formula; space group; theory; energy of mixing from LaScO3 and LaYO3 in the P-6m2 structure [meV/atom]
ScYLa2O6; P-6m2, hexagonal; DFT-HSE06; 15.34